Au (space group Fm-3m, cubic), substitutional indium dopant (In_Au), 1/27 substitution
functional: HSE
remark: doubtful
ΔE_sub: -0.97 eV

CaP4 (space group P21/c, monoclinic)
functional: HISS
calculated band gap E_g: 1.39 eV

W2MoAl8 (space group C2/m, monoclinic), mercury-for-aluminum substitution (Hg_Al) (next to 7 Al and 5 W), 1/24 substitution
functional: GGA-PBEsol
ΔE_sub: 1.82 eV

(110)-oriented L10 TaIr surface, 4.0 Å thick film
functional: PET-OMat-S (machine-learned potential)
surface formation energy: 2.70 J/m^2

RuPt (space group R-3m, rhombohedral), silver-for-ruthenium substitution (Ag_Ru), 1/16 substitution
functional: HSE
density of states within about 0.4 eV of the Fermi energy: 0.816 states/eV per atom

BeV2O6 (space group C2, monoclinic)
functional: GGA-PBEsol
G_Hill: 40.62 GPa
polycrystalline Young's modulus (Hill): 96.53 GPa
Poisson's ratio (Voigt–Reuss–Hill average): 0.188

K2MnCl6 (space group Fm-3m), F substituting for Cl, 1 in 24
functional: r²SCAN
ΔE_sub: -1.77 eV

(100)-oriented SrMgSn surface (space group Pnma, orthorhombic), 8.1 Å thick film
functional: SCAN+rVV10
electron affinity χ: 4.09 eV

Ca5Se4Te (space group I4/m), (001) surface, 11.9 Å film
functional: PBEsol+D3
ionization energy: 4.59 eV

CsH (space group P63/mmc), (10-10) surface, 7.4 Å film
functional: HSE
surface formation energy: 0.15 J/m^2

LuScNb2O8 (space group P2, monoclinic)
functional: r²SCAN
density ρ: 6.137 g/cm3
average nearest-neighbor distance: 1.952 angstrom
unit-cell parameter a: 4.937 angstrom
unit-cell edge length b: 5.680 angstrom
length of lattice vector c: 5.154 angstrom
cell angle beta (conventional cell): 92.41 deg

PdSe6Br2 (space group P-1, triclinic)
functional: ωB97X
calculated largest gap near E_F: 6.099 eV
calculated energy gap between occupied and unoccupied states: 6.099 eV